Crystal  Functional  Calculated minimum direct band gap [eV]  Crystal density [g/cm^3]  ΔE vs. competing phases [meV atom⁻¹]  experimental value
HP-clinoenstatite magnesium metasilicate  HSE06  6.81  3.27  17  MgSiO3 (enstatite, Pbca): band gap 8.8 eV (300 K, normal-incidence specular reflectance); MgSiO3 (phase not stated): density 3.19 g/cm³ (monoclinic)